Calculations on an O atom (of a hydroxyl; neighbours Ga at 1.92 Å (which has 4 O), Zn at 2.16 Å (5 O); H at 0.975 Å; 0.97 Å from the defect) at interstitial H (charge +1; as a hydroxyl; nearest metals Ga at 2.3 Å, Zn at 2.4 Å, Zn at 2.6 Å, In at 2.8 Å and In at 2.8 Å) in amorphous InGaZnO4 with HSE06 on r2SCAN geometries (remark: such values missed their lab check; a learned potential made the glass; includes a lasting rearrangement of the glass) yield a ¹⁷O quadrupolar coupling constant C_Q of -5.44 MHz and an electric field gradient asymmetry parameter of 0.67.